Computed values

With DFT-r2SCAN, we obtain for beryllium zinc tin arsenide (BeZnSn2As4) (I-4, No. 82) a largest Pockels coefficient of 1.96 pm/V, a largest n3r of 85.5 pm/V and a largest n3r over the permittivity along the field of 5.94 pm/V.
Calculations on electrons in PtOF2 (Pca21) with r²SCAN + spin-orbit coupling (remark: The undoped crystal's own electrons and holes change the coefficient by 10 μV/K or more up to 10¹⁸ per cm³ at 600 K and up to 10¹⁹ at 900 K, and the second set's often at heavier doping and lower temperature too. Those values hang on the gap, and on giving electrons and holes the same relaxation time. r2SCAN usually makes a gap too narrow. HSE06 gives these bands a gap of 2.24 eV) yield a Seebeck coefficient at 300 K (doping 1e+18 per cm³) of -591 μV/K, a Seebeck coefficient at 300 K (doping 1e+19 per cm³) of -393 μV/K, a Seebeck coefficient at 300 K (doping 1e+20 per cm³) of -204 μV/K and a Seebeck coefficient at 300 K (doping 1e+21 per cm³) of -63 μV/K.
With DFT-r2SCAN, we obtain for Heusler Co2MnGe a vibrational free energy (50 K) of 41 meV/atom, a vibrational free energy (100 K) of 39 meV/atom, a vibrational free energy (200 K) of 27 meV/atom, a vibrational free energy (298 K) of 5 meV/atom, a vibrational free energy (600 K) of -105 meV/atom and a vibrational free energy (1000 K) of -309 meV/atom.
With HSE06 + spin-orbit coupling, we obtain for electrons in the conduction band of tin selenide (SnSe5) (C2/m, No. 12) a highest power factor over relaxation time (with a coefficient of at least 100 microvolt per K, 300 K) of 5.6 ×10¹⁰ W/(m K² s).
With HSE06 + spin-orbit coupling, we obtain for electrons in the conduction band of AgCuHgSnTe4 (I-4, No. 82) a highest power factor over relaxation time (300 K) of 3.5 ×10¹⁰ W/(m K² s), a highest power factor over relaxation time (600 K) of 11 ×10¹⁰ W/(m K² s) and a highest power factor over relaxation time (900 K) of 18 ×10¹⁰ W/(m K² s).
With r²SCAN + spin-orbit coupling, we obtain for electrons in Mg3In2S6 (R3) a Seebeck coefficient at 900 K (doping 1e+18 per cm³) of -483 μV/K, a Seebeck coefficient at 900 K (doping 1e+19 per cm³) of -288 μV/K and a Seebeck coefficient at 900 K (doping 1e+20 per cm³) of -120 μV/K.
When ZnAl2Se4 (I-4) is measured, the density is 4.37 g/cm³ (chalcopyrite type). Calculations on ZnAl2Se4 (zinc aluminum selenide) (I-4, No. 82) with DFT-r2SCAN yield an energy above hull of 0.0 meV/atom, a cohesive energy of 3.67 eV/atom and a density of 4.27 g/cm³.
Calculations on hexagonal lanthanum oxysulphide (300 K) with DFT-r2SCAN yield a frequency below which heat is carried (50%) of 60 cm-1 and a frequency below which heat is carried (90%) of 132 cm-1.
Calculations on positive charge carriers (holes) in alpha-quartz-type gallium(III) arsenate with HSE06 + spin-orbit coupling (remark: The holes are so heavy that they may hop rather than move in bands, which the calculation assumes) yield a Seebeck coefficient at 600 K (doping 1e+18 per cm³) of 868 μV/K, a Seebeck coefficient at 600 K (doping 1e+19 per cm³) of 669 μV/K, a Seebeck coefficient at 600 K (doping 1e+20 per cm³) of 471 μV/K and a Seebeck coefficient at 600 K (doping 1e+21 per cm³) of 271 μV/K.
Calculations on electrons in the conduction band of Zn4B6O12Te (I-43m, No. 217) with HSE06 + spin-orbit coupling yield a Seebeck coefficient at 900 K (doping 1e+18 per cm³) of -532 μV/K, a Seebeck coefficient at 900 K (doping 1e+19 per cm³) of -335 μV/K and a Seebeck coefficient at 900 K (doping 1e+20 per cm³) of -154 μV/K.
With DFT-r2SCAN, we obtain for rock-salt scandium(III) nitride (Fm-3m, No. 225) (600 K) a frequency below which heat is carried (50%) of 187 cm-1 and a frequency below which heat is carried (90%) of 397 cm-1.
With r²SCAN+rVV10, we obtain for AgCuZnSnSe4 (I-4) (at 300 K) a cubic forces at classical thermal displacements percent of harmonic of 23, a four phonon percent of heat carrying phonons scattering of 29 and a tunnelling percent of conductivity of 6.
With DFT-HSE06, we obtain for intermetallic TiFeRuSn (F-43m, No. 216) an electronic permittivity of 45.2, a refractive index of 6.73, a birefringence of 0.000, a reflectance below the gap of 0.549 and an electronic polarisability of 13.1 Å³ per formula unit.
Calculations on positive charge carriers (holes) in NH4BAsO4F (Cc, No. 9) with HSE06 + spin-orbit coupling (remark: The holes are so heavy that they may hop rather than move in bands, which the calculation assumes) yield a Seebeck coefficient at 600 K (doping 1e+18 per cm³) of 864 μV/K, a Seebeck coefficient at 600 K (doping 1e+19 per cm³) of 666 μV/K, a Seebeck coefficient at 600 K (doping 1e+20 per cm³) of 468 μV/K and a Seebeck coefficient at 600 K (doping 1e+21 per cm³) of 269 μV/K.
With r²SCAN + spin-orbit coupling, we obtain for AgV3O8 (P21/m) (remark: The undoped crystal's own electrons and holes change the coefficient by 10 μV/K or more up to 10¹⁸ per cm³ at 600 K and up to 10²⁰ at 900 K, and the second set's often at heavier doping and lower temperature too. Those values, of which some even have their sign reversed, hang on the gap, and on giving electrons and holes the same relaxation time. r2SCAN usually makes a gap too narrow. HSE06 gives these bands a gap of 2.04 eV; The holes are so heavy that they may hop rather than move in bands, which the calculation assumes) a undoped Seebeck coefficient (best conducting, 600 K) of -844 μV/K, a undoped Seebeck coefficient (best conducting, 900 K) of -583 μV/K, a undoped Seebeck coefficient (second, 600 K) of 885 μV/K, a undoped Seebeck coefficient (second, 900 K) of 623 μV/K, a undoped Seebeck coefficient (third, 600 K) of 236 μV/K and a undoped Seebeck coefficient (third, 900 K) of 217 μV/K.
With r²SCAN+rVV10, we obtain for barium calcium magnesium arsenide (BaCaMgAs2) (Cmc21, No. 36) an isochoric specific heat at 298 K of 0.336 J/(g K).
With HSE06 + spin-orbit coupling, we obtain for positive charge carriers (holes) in TlBiTe2 (thallium bismuth ditelluride) (R-3m, No. 166) a highest power factor over relaxation time (300 K) of 13 ×10¹⁰ W/(m K² s), a highest power factor over relaxation time (600 K) of 45 ×10¹⁰ W/(m K² s) and a highest power factor over relaxation time (900 K) of 87 ×10¹⁰ W/(m K² s).
Calculations on ScPSe2S2 (P-1, No. 2) (300 K) with r²SCAN+rVV10 yield a frequency below which heat is carried (50%) of 33 cm-1 and a frequency below which heat is carried (90%) of 87 cm-1.
Calculations on magnesium tin silicide (Mg4SnSi) (R-3m, No. 166) with DFT-r2SCAN (remark: may be too low, without LO-TO splitting) yield a highest phonon frequency of 332 cm-1.
With r²SCAN + spin-orbit coupling, we obtain for electrons in pyrite FeS2 (Pa-3) (remark: The undoped crystal's own electrons and holes change the coefficient by 10 μV/K or more up to 10¹⁸ per cm³ at 900 K, and the second set's often at heavier doping and lower temperature too. Those values hang on the gap, and on giving electrons and holes the same relaxation time. r2SCAN usually makes a gap too narrow) a Seebeck coefficient at 300 K (doping 1e+18 per cm³) of -387 μV/K, a Seebeck coefficient at 300 K (doping 1e+19 per cm³) of -198 μV/K and a Seebeck coefficient at 300 K (doping 1e+20 per cm³) of -63 μV/K.
Calculations on chromium boride (Cr3B4) (Immm, No. 71) with DFT-r2SCAN yield a mean on site force constant (Cr) of 234 N/m and a mean on site force constant (B) of 277 N/m.
Calculations on electrons in the conduction band of AuTe2I (Pmma, No. 51) with HSE06 + spin-orbit coupling yield a highest power factor over relaxation time (300 K) of 4.6 ×10¹⁰ W/(m K² s), a highest power factor over relaxation time (600 K) of 16 ×10¹⁰ W/(m K² s) and a highest power factor over relaxation time (900 K) of 26 ×10¹⁰ W/(m K² s).
Calculations on holes in YTiO3F (C2/m) with r²SCAN + spin-orbit coupling yield a Seebeck coefficient at 900 K (doping 1e+18 per cm³) of 865 μV/K, a Seebeck coefficient at 900 K (doping 1e+19 per cm³) of 667 μV/K, a Seebeck coefficient at 900 K (doping 1e+20 per cm³) of 468 μV/K and a Seebeck coefficient at 900 K (doping 1e+21 per cm³) of 270 μV/K.
Calculations on MgScRhO4 (Imma) with r²SCAN + spin-orbit coupling yield a undoped conductivity over relaxation time (a, 900 K) of 0.0012 ×10¹⁸ per Ω m s, a undoped conductivity over relaxation time (b, 900 K) of 0.0015 ×10¹⁸ per Ω m s and a undoped conductivity over relaxation time (c, 900 K) of 0.0014 ×10¹⁸ per Ω m s.